Simulation summary

Task: estimate the PET-MAD-S 1.6 (machine-learned potential) result for PdAg3 in Cmmm.
Answer: formation energy per atom -0.05 eV atom⁻¹